Computed values

Q: What does DFT (PBEsol) give for TaInS2 [P-6m2, hexagonal] (remark: doubtful: two programs disagree under PBEsol)?
A: The ρab (phonon-limited, 300 K) is 37.49 uOhm cm, the c-axis ρe-ph at 300 K is 41.81 uOhm cm and the total EPC strength λ is 0.451.

Task: estimate the WC result for Mg3GaC [Pm-3m, cubic].
Answer: calculated bandgap 0.0 eV

Q: What does DFT (r2SCAN) give for Cd5HgTe6 [P3m1]?
A: The hole effective mass mh* harmonically averaged over directions is 0.187 m_e.

Task: estimate the SevenNet-0 (machine-learned potential) result for SrNiCu2 [R-3m, rhombohedral].
Answer: atomic volume 19 Å3/atom

Q: What does DFT (PBEsol) give for half-Heusler NbIrGe [F-43m] (remark: doubtful)?
A: The hole effective mass mh* harmonically averaged over directions is 0.665 m_e.

Task: estimate the DD-RSH-CAM result for alpha-V2O5 [Pmmn, orthorhombic].
Answer: calculated bandgap 4.4 eV
Measurements on it find a band gap of 2.3 eV.

Task: estimate the DFT (r2SCAN) result for TaRu5Al4 [P4/mmm].
Answer: lattice parameter along the a axis 3.042 Å, c-axis lattice parameter 14.95 Å, ρ_calc 9.530 g cm⁻³ and avg. NN distance rNN 2.602 Å

Q: What does hybrid DFT (HSE06) give for KLuPo2 [P63/mmc, hexagonal]?
A: The calculated smallest direct gap is 2.074 eV.

Task: estimate the hybrid DFT (HSE06) result for LiAg2Ga3O6 [C2/m, monoclinic].
Answer: calculated bandgap 2.5 eV

Task: estimate the MACE-MPA-0 (machine-learned potential) result for Pd2CuSn4 [R-3m] (-0.8% biaxial strain in the (10-10) plane) (remark: without LO-TO splitting).
Answer: top zone-centre optical mode 196 cm-1

Task: estimate the DFT (r2SCAN) result for ScAgO2 [P63/mmc, hexagonal] (under an applied pressure of 12 GPa).
Answer: relative volume change -7.464 %

Q: What does PBEsol on HSE06 bands + spin-orbit coupling give for MgCdS2 [R3m] (+1.5% biaxial strain in the (0001) plane) (remark: doubtful)?
A: The spherically averaged electron mobility μn (300 K) is 275.4 cm²/(V s), the average electron mobility in the strained plane at 300 K is 285.2 cm²/(V s), the electron mobility μ⊥ (perpendicular to the strained plane, T = 300 K) is 255.8 cm²/(V s), the directionally averaged hole mobility at 300 K is 17.87 cm²/(V s), the average hole mobility in the strained plane at 300 K is 23.40 cm²/(V s) and the hole mobility μh normal to the plane of strain at 300 K is 6.809 cm²/(V s).

Q: What does r2SCAN+SOC give for Rb2NaGaI4 [P2/m, monoclinic] (under an applied pressure of 2 GPa)?
A: The atomic volume is 38 Å3/atom.

Q: What does r2SCAN+rVV10 give for Ti2InC MAX phase?
A: The density of states N(E) averaged over approximately EF ± 0.2 eV is 0.293 states/eV per atom.

Q: What does DFT (r2SCAN) give for In2Al2PAs3 [P-4m2] (+1% biaxial strain in the (110) plane)?
A: The calculated smallest direct gap is 1.252 eV.

Q: What does DFT (r2SCAN) give for TaNbCo4Al6 [I4/mmm] (-1% biaxial strain in the (100) plane)?
A: The atomic volume is 13 Å3/atom.

Q: What does hybrid DFT (HSE06) give for Rb2Sn2PSb [P3m1, trigonal] (remark: without LO-TO splitting)?
A: The top zone-centre optical mode is 271 cm-1.

Q: What does rev-vdW-DF2 give for 3R-MoSe2 [R3m, rhombohedral] (+1.2% biaxial strain parallel to (0001))?
A: The total energy per atom referenced to zero strain is 3.586 meV/atom and the avg. in-plane stress (+ = tension) is 2.409 GPa.

Task: estimate the TM result for BeCu2Br4 [I-42m, tetragonal].
Answer: E_f -0.6 eV atom⁻¹

Task: estimate the DFT (r2SCAN) result for Pb2SeTe [R-3m] (-1.5% biaxial strain in the (0001) plane).
Answer: (0001) out-of-plane strain 1.565 %

Q: What does DFT (r2SCAN) give for Nb5V [Cmmm, orthorhombic]?
A: The ρ_calc is 8.253 g cm⁻³, the avg. NN distance rNN is 2.764 Å, the lattice parameter along the a axis is 4.632 Å, the b-axis length is 13.74 Å, the c-axis lattice parameter is 3.260 Å and the V-site bond length averaged over the 8 nearest neighbours is 2.789 Å.

Task: estimate the HSE12 result for In2AlP3 [C2221].
Answer: calculated bandgap 2.5 eV

Task: estimate the DFT (PBEsol) result for BaSnO3 [Cmcm] (remark: without LO-TO splitting).
Answer: top zone-centre optical mode 626 cm-1
In the lab, BaSnO3 (cubic perovskite, Pm-3m) shows a highest zone-centre phonon of 723 cm⁻¹ (single crystal, LO3 mode, flux-grown, far-IR spectroscopy).

Q: What does PET-MAD-S 1.6 (machine-learned potential) give for Hf2GaBi3 [P-4m2, tetragonal] (-1.5% biaxial strain parallel to (001))?
A: The lowest Γ-point phonon frequency excluding acoustic modes (imaginary reported as negative) is 53.37 cm-1.